Q: What does DFT (PBE) give for ordered Hf0.5Zr0.5O2 (Pc)?
A: The lattice constant a is 5.166 Å, the lattice constant b is 5.217 Å, the lattice constant c is 5.351 Å, the density is 7.795 g/cm³, the mean distance to the nearest neighbour is 2.088 Å and the β of the conventional cell is 99.66 °.

Task: estimate the DFT (PBEsol) result for BaCuTiO4 (I4mm) (at 6 GPa).
Answer: lattice constant a 3.677 Å, lattice constant c 12.45 Å, density 6.168 g/cm³, mean distance to the nearest neighbour 2.017 Å, shortest distance from Ti to its first shell of neighbours 2.008 Å and longest distance from Ti to its first shell of neighbours 2.008 Å